Simulation summary

[PBEsol on r2SCAN geometries] Mo(110)/m-HfO2(010)/Mo(110) stack with 5.6 extra O atoms per nm², Y on Hf's site (3.0 Å into the monoclinic HfO2(010) from the electrode's outer plane; nearest its centre are Y at 0.0 Å, O at 2.2 Å and O at 2.2 Å) in a stack (remark: atoms' shifts narrowly missed their lab check; one small model of the interface; atoms move off their sites): defect-induced O 1s XPS binding energy shift in the initial-state approximation for the one atom of the lower-valued of 2 types located 2.2 Å from the center of the defect = -0.29 eV, initial-state ΔBE(O 1s) due to the defect (single atom, higher ΔBE of 2 site types 2.2 Å from defect center) = 0.01 eV, defect-induced O 1s BE shift without final-state effects (one atom 2.3 Å from the defect center, 3rd highest signed value of the 3 site types there) = -0.34 eV, defect-induced ΔE_B(O 1s) (initial state, one atom 2.3 Å from the defect center, 2nd highest of 3 distinct values there) = -0.19 eV, initial-state O 1s binding-energy shift caused by the defect (mean over 2 atoms 2.3 Å from the defect's centre, the highest in value of 3 sorts there) = 0.06 eV, defect-induced Hf 4f XPS binding energy shift in the initial-state approximation for the one atom of the lower-valued of 2 types located 3.4 Å from the center of the defect = -0.11 eV
[PBEsol on HSE06 geometries] SiO2 on Si0.5Ge0.5(001) strained to Si, O dangling bond (backed by one Si) (charge -1; 5.5 Å into the amorphous SiO2 from the interface; nearest its centre are O at 0.0 Å, Si at 1.5 Å and O at 2.7 Å) in a stack (remark: atoms' shifts narrowly missed their lab check; one small model of the interface; the alloy is an ordered stand-in): change in initial-state O 1s binding energy caused by the defect at one atom 3.7 Å from its centre = -0.76 eV, change in initial-state Si 2p binding energy caused by the defect at one atom 3.8 Å from its centre = -0.83 eV, change in initial-state O 1s binding energy caused by the defect at one atom 3.9 Å from its centre = -0.77 eV, change in initial-state O 1s binding energy caused by the defect at one atom 4.0 Å from its centre = -0.66 eV, change in initial-state O 1s binding energy caused by the defect at one atom 4.2 Å from its centre = -0.57 eV
[PBEsol on HSE06 geometries] amorphous HfO2 film on amorphous In3GaZn2O8, O vacancy (charge +2; 5.5 Å into the amorphous HfO2 from the interface; nearest its centre are O at 1.3 Å, Hf at 2.1 Å and Hf at 2.2 Å) in a stack (remark: atoms' shifts narrowly missed their lab check; one small model of the interface; includes a wider rearrangement of the stack; atoms move off their sites): defect-induced O 1s XPS binding energy shift in the initial-state approximation for the one atom of the lower-valued of 2 types located 2.8 Å from the center of the defect = 0.20 eV, initial-state ΔBE(O 1s) due to the defect (single atom, higher ΔBE of 2 site types 2.8 Å from defect center) = 0.31 eV, change in initial-state O 1s binding energy caused by the defect at one atom 2.9 Å from its centre = 0.31 eV, change in initial-state O 1s binding energy caused by the defect at one atom 3.0 Å from its centre = 0.19 eV, change in initial-state Hf 4f binding energy caused by the defect at one atom 3.2 Å from its centre = 0.66 eV, change in initial-state O 1s binding energy caused by the defect at one atom 3.2 Å from its centre = 0.12 eV
[PBEsol on r2SCAN geometries] (001)-oriented monoclinic HfO2 between (001)-oriented TaN electrodes, Al on Hf's site (3.2 Å into the monoclinic HfO2(001) from the electrode's outer plane; nearest its centre are Al at 0.0 Å, O at 1.8 Å and O at 1.8 Å) in a stack (remark: atoms' shifts narrowly missed their lab check; one small model of the interface; the stack has a lower, rebuilt form; includes a wider rearrangement of the stack; atoms move off their sites): defect-induced O 1s XPS binding energy shift in the initial-state approximation for the one atom of the lower-valued of 2 types located 1.8 Å from the center of the defect = -0.23 eV, initial-state ΔBE(O 1s) due to the defect (single atom, higher ΔBE of 2 site types 1.8 Å from defect center) = 0.04 eV, change in initial-state O 1s binding energy caused by the defect at one atom 1.9 Å from its centre = -0.18 eV, change in initial-state Hf 4f binding energy caused by the defect at one atom 2.8 Å from its centre = -0.52 eV, change in initial-state O 1s binding energy caused by the defect at one atom 3.0 Å from its centre = -0.32 eV, change in initial-state Hf 4f binding energy caused by the defect at one atom 3.2 Å from its centre = -0.15 eV
[PBEsol on HSE06 geometries] amorphous Al2O3 film on amorphous InGa3Zn2O8, O vacancy with added N (charge -1; 5.4 Å into the amorphous Al2O3 from the interface; nearest its centre are N at 0.0 Å, Al at 1.8 Å and Al at 2.0 Å) in a stack (remark: atoms' shifts narrowly missed their lab check; one small model of the interface; includes a wider rearrangement of the stack): defect-induced O 1s BE shift without final-state effects (one atom 2.7 Å from the defect center, 3rd highest signed value of the 3 site types there) = -0.48 eV, defect-induced ΔE_B(O 1s) (initial state, one atom 2.7 Å from the defect center, 2nd highest of 3 distinct values there) = -0.42 eV, initial-state O 1s BE shift due to the defect for the atom with the highest of 3 distinct values 2.7 Å from its center = -0.18 eV, change in initial-state O 1s binding energy caused by the defect at one atom 2.8 Å from its centre = -0.19 eV, change in initial-state O 1s binding energy caused by the defect at one atom 2.9 Å from its centre = -0.24 eV, change in initial-state O 1s binding energy caused by the defect at one atom 3.0 Å from its centre = -0.25 eV
[PBEsol on r2SCAN geometries] TiN(001)/a-SiO2/TiN(001) MIM structure with 1.7 added oxygen atoms per nm², O vacancy (3.9 Å into the amorphous SiO2 from the electrode's outer plane; nearest its centre are Si at 1.4 Å, Si at 1.5 Å and O at 2.2 Å) in a stack (remark: atoms' shifts narrowly missed their lab check; one small model of the interface): change in initial-state O 1s binding energy caused by the defect at one atom 2.7 Å from its centre = 0.04 eV, change in initial-state O 1s binding energy caused by the defect at one atom 2.8 Å from its centre = 0.12 eV, change in initial-state Si 2p binding energy caused by the defect at one atom 3.0 Å from its centre = -0.06 eV, change in initial-state O 1s binding energy caused by the defect at one atom 3.0 Å from its centre = -0.05 eV, change in initial-state O 1s binding energy caused by the defect at one atom 3.2 Å from its centre = 0.00 eV, change in initial-state Si 2p binding energy caused by the defect at one atom 3.3 Å from its centre = 0.01 eV
[PBEsol on HSE06 geometries] SiO2 on 4H-SiC(11-20), O vacancy (charge -2; 2.0 Å into the amorphous SiO2 from the interface; nearest its centre are Si at 1.1 Å, Si at 1.5 Å and O at 2.1 Å) in a stack (remark: atoms' shifts narrowly missed their lab check; one small model of the interface; its carriers may lie in a trap of the stack's own; the defect has rebonded away from its first site): change in initial-state O 1s binding energy caused by the defect at one atom 3.7 Å from its centre = -1.69 eV, change in initial-state C 1s binding energy caused by the defect at one atom 3.9 Å from its centre = -3.57 eV, change in initial-state O 1s binding energy caused by the defect at one atom 4.0 Å from its centre = -0.57 eV, change in initial-state Si 2p binding energy caused by the defect at one atom 4.1 Å from its centre = -0.58 eV, change in initial-state O 1s binding energy caused by the defect at one atom 4.2 Å from its centre = -0.57 eV
[PBEsol on HSE06 geometries] SiO2 film on the Si(110) substrate, Si dangling bond (backed by two O and one Si) with added O (charge -1; 1.8 Å into the amorphous SiO2 from the interface; nearest its centre are O at 0.8 Å, Si at 0.8 Å and O at 2.0 Å) in a stack (remark: atoms' shifts narrowly missed their lab check; one small model of the interface): initial-state ΔBE(O 1s) due to the defect (single atom, higher ΔBE of 2 site types 3.2 Å from defect center) = -0.68 eV, defect-induced O 1s BE shift without final-state effects (one atom 3.4 Å from the defect center, 3rd highest signed value of the 3 site types there) = -0.79 eV, defect-induced ΔE_B(O 1s) (initial state, one atom 3.4 Å from the defect center, 2nd highest of 3 distinct values there) = -0.22 eV, initial-state O 1s BE shift due to the defect for the atom with the highest of 3 distinct values 3.4 Å from its center = -0.14 eV, defect-induced Si 2p BE shift without final-state effects (mean of 2 atoms 3.5 Å from the defect center) = -0.10 eV, change in initial-state Si 2p binding energy caused by the defect at one atom 3.6 Å from its centre = -0.07 eV
[PBEsol on r2SCAN geometries] amorphous HfO2 between Pt(111) electrodes, interstitial N (0.9 Å outside the electrode's outer plane; nearest its centre are N at 0.0 Å, Pt at 2.0 Å and Pt at 2.0 Å) in a stack (remark: atoms' shifts narrowly missed their lab check; one small model of the interface; the stack has a lower, rebuilt form): change in initial-state O 1s binding energy caused by the defect at one atom 3.1 Å from its centre = 0.03 eV, change in initial-state Pt 4f binding energy caused by the defect at one atom 3.2 Å from its centre = -0.13 eV, change in initial-state Hf 4f binding energy caused by the defect at one atom 3.2 Å from its centre = 0.07 eV, defect-induced Pt 4f BE shift without final-state effects (mean of 2 atoms 3.4 Å from the defect center) = -0.10 eV, change in initial-state Pt 4f binding energy caused by the defect at one atom 3.6 Å from its centre = -0.05 eV, defect-induced Pt 4f XPS binding energy shift in the initial-state approximation for the one atom of the lower-valued of 2 types located 3.7 Å from the center of the defect = -0.06 eV
[PBEsol on HSE06 geometries] Hf0.5Zr0.5O2-on-SiO2 dielectric stack on the (001) surface of silicon, O vacancy (charge +2; 2.3 Å into the amorphous SiO2 from the SiO2/Hf0.5Zr0.5O2 interface nearest the channel's lower face; nearest its centre are O at 2.6 Å, Si at 2.9 Å and O at 3.0 Å) in a stack (remark: atoms' shifts narrowly missed their lab check; one small model of the interface; includes a wider rearrangement of the stack; atoms move off their sites): change in initial-state O 1s binding energy caused by the defect at one atom 2.6 Å from its centre = 0.67 eV, change in initial-state Si 2p binding energy caused by the defect at one atom 2.9 Å from its centre = 0.69 eV, defect-induced O 1s XPS binding energy shift in the initial-state approximation for the one atom of the lower-valued of 2 types located 3.0 Å from the center of the defect = -0.19 eV, initial-state ΔBE(O 1s) due to the defect (single atom, higher ΔBE of 2 site types 3.0 Å from defect center) = 0.57 eV, change in initial-state O 1s binding energy caused by the defect at one atom 3.1 Å from its centre = -0.16 eV, change in initial-state O 1s binding energy caused by the defect at one atom 3.2 Å from its centre = 0.21 eV
[PBEsol on HSE06 geometries] HfO2-on-SiO2 dielectric stack on the (001) surface of silicon, interstitial H (charge 0; spin moment 1 μB; 1.4 Å into the amorphous SiO2 from the Si/SiO2 interface at the channel's upper face; nearest its centre are H at 0.0 Å, Si at 1.5 Å and O at 2.5 Å) in a stack (remark: atoms' shifts narrowly missed their lab check; one small model of the interface): change in initial-state O 1s binding energy caused by the defect at one atom 4.2 Å from its centre = 0.02 eV
[PBEsol on HSE06 geometries] SiO2 on strained Si0.75Ge0.25(110) lattice-matched in plane to Si, Si dangling bond (backed by three O) with added Cl (charge 0; 4.6 Å into the amorphous SiO2 from the interface; nearest its centre are Cl at 1.0 Å, Si at 1.0 Å and O at 2.1 Å) in a stack (remark: atoms' shifts narrowly missed their lab check; one small model of the interface): change in initial-state O 1s binding energy caused by the defect at one atom 3.4 Å from its centre = -0.08 eV, change in initial-state Si 2p binding energy caused by the defect at one atom 3.4 Å from its centre = -0.01 eV, change in initial-state Si 2p binding energy caused by the defect at one atom 3.6 Å from its centre = 0.02 eV, defect-induced O 1s XPS binding energy shift in the initial-state approximation for the one atom of the lower-valued of 2 types located 3.7 Å from the center of the defect = -0.03 eV, initial-state ΔBE(O 1s) due to the defect (single atom, higher ΔBE of 2 site types 3.7 Å from defect center) = 0.07 eV, change in initial-state O 1s binding energy caused by the defect at one atom 3.8 Å from its centre = -0.04 eV
[PBEsol on r2SCAN geometries] W(001)/orthorhombic Hf0.5Zr0.5O2/W(001) stack with 6.0 extra O atoms per nm², N on O's site (1.3 Å outside the electrode's outer plane that the polarization points away from; nearest its centre are N at 0.0 Å, W at 1.9 Å and W at 2.1 Å) in a stack (remark: atoms' shifts narrowly missed their lab check; one small model of the interface; the stack has a lower, rebuilt form): defect-induced O 1s BE shift without final-state effects (mean of 2 atoms 3.2 Å from the defect center) = -0.03 eV, change in initial-state W 4f binding energy caused by the defect at one atom 3.3 Å from its centre = -0.02 eV, change in initial-state W 4f binding energy caused by the defect at one atom 3.4 Å from its centre = -0.02 eV, change in initial-state O 1s binding energy caused by the defect at one atom 3.4 Å from its centre = -0.02 eV, change in initial-state Hf 4f binding energy caused by the defect at one atom 3.4 Å from its centre = 0.03 eV, change in initial-state O 1s binding energy caused by the defect at one atom 3.5 Å from its centre = -0.02 eV
[PBEsol on HSE06 geometries] amorphous ZrO2 film on amorphous Al2O3, O vacancy (charge 0; 1.8 Å into the amorphous ZrO2 from the interface; nearest its centre are Zr at 2.1 Å, Zr at 2.2 Å and O at 2.3 Å) in a stack (remark: atoms' shifts narrowly missed their lab check; one small model of the interface): initial-state ΔBE(O 1s) due to the defect (single atom, higher ΔBE of 2 site types 2.5 Å from defect center) = 0.35 eV, change in initial-state Zr 3d binding energy caused by the defect at one atom 2.7 Å from its centre = -0.30 eV, change in initial-state O 1s binding energy caused by the defect at one atom 2.7 Å from its centre = 0.01 eV, defect-induced O 1s XPS binding energy shift in the initial-state approximation for the one atom of the lower-valued of 2 types located 3.0 Å from the center of the defect = 0.01 eV, defect-induced initial-state O 1s binding-energy shift averaged over 2 atoms 3.0 Å from the defect center (higher-valued of 2 site types at that distance) = 0.10 eV, change in initial-state O 1s binding energy caused by the defect at one atom 3.1 Å from its centre = 0.02 eV
[PBEsol on HSE06 geometries] orthorhombic Hf0.5Zr0.5O2(100) on amorphous SiO2, O vacancy with added Cl (charge +3; 0.5 Å into the amorphous SiO2 from the interface; nearest its centre are Cl at 0.0 Å, O at 1.7 Å and O at 2.4 Å) in a stack (remark: atoms' shifts narrowly missed their lab check; one small model of the interface; the alloy is an ordered stand-in): change in initial-state O 1s binding energy caused by the defect at one atom 1.7 Å from its centre = 3.90 eV, change in initial-state O 1s binding energy caused by the defect at one atom 2.4 Å from its centre = 1.36 eV, change in initial-state O 1s binding energy caused by the defect at one atom 2.7 Å from its centre = 0.75 eV, change in initial-state Hf 4f binding energy caused by the defect at one atom 2.7 Å from its centre = 0.54 eV, defect-induced Si 2p XPS binding energy shift in the initial-state approximation for the one atom of the lower-valued of 2 types located 3.0 Å from the center of the defect = 0.87 eV, initial-state ΔBE(Si 2p) due to the defect (single atom, higher ΔBE of 2 site types 3.0 Å from defect center) = 1.52 eV
[PBEsol on HSE06 geometries] amorphous HfO2 on amorphous InGaZnO4, interstitial H (charge +1; 6.8 Å into the amorphous InGaZnO4 from the interface; nearest its centre are H at 0.0 Å, O at 1.0 Å and O at 2.1 Å) in a stack (remark: atoms' shifts narrowly missed their lab check; one small model of the interface): change in initial-state O 1s binding energy caused by the defect at one atom 1.0 Å from its centre = 0.95 eV, change in initial-state O 1s binding energy caused by the defect at one atom 2.1 Å from its centre = 0.16 eV, change in initial-state Zn 2p binding energy caused by the defect at one atom 2.4 Å from its centre = 0.23 eV, change in initial-state In 3d binding energy caused by the defect at one atom 2.5 Å from its centre = 0.10 eV, change in initial-state Zn 2p binding energy caused by the defect at one atom 2.5 Å from its centre = 0.41 eV, defect-induced initial-state O 1s binding-energy shift averaged over 2 atoms 2.8 Å from the defect center (lower-valued of 2 site types at that distance) = 0.08 eV
[PBEsol on HSE06 geometries] Si3N4 with an overlayer of SiO2, interstitial O (charge -2; 0.8 Å into the amorphous SiO2 from the interface; nearest its centre are O at 0.0 Å, Si at 1.6 Å and Si at 1.7 Å) in a stack (remark: atoms' shifts narrowly missed their lab check; one small model of the interface; atoms move off their sites): change in initial-state O 1s binding energy caused by the defect at one atom 3.2 Å from its centre = -1.22 eV, change in initial-state O 1s binding energy caused by the defect at one atom 3.5 Å from its centre = -0.82 eV, change in initial-state Si 2p binding energy caused by the defect at one atom 3.7 Å from its centre = -0.77 eV, change in initial-state O 1s binding energy caused by the defect at one atom 3.7 Å from its centre = -1.28 eV
[PBEsol on HSE06 geometries] HfO2/SiO2 on Si0.75Ge0.25(001) strained to Si, Si dangling bond (backed by two Ge and one O) with added S (charge 0; spin moment 1 μB; 0.8 Å into the amorphous SiO2 from the Si0.75Ge0.25/SiO2 interface at the channel's lower face; nearest its centre are Si at 1.0 Å, S at 1.0 Å and O at 2.3 Å) in a stack (remark: atoms' shifts narrowly missed their lab check; one small model of the interface; the alloy is an ordered stand-in): change in initial-state O 1s binding energy caused by the defect at one atom 3.8 Å from its centre = -0.28 eV, change in initial-state Si 2p binding energy caused by the defect at one atom 3.8 Å from its centre = -0.16 eV, change in initial-state Si 2p binding energy caused by the defect at one atom 4.0 Å from its centre = -0.03 eV, change in initial-state O 1s binding energy caused by the defect at one atom 4.0 Å from its centre = -0.12 eV, change in initial-state Si 2p binding energy caused by the defect at one atom 4.1 Å from its centre = -0.23 eV, change in initial-state O 1s binding energy caused by the defect at one atom 4.2 Å from its centre = -0.24 eV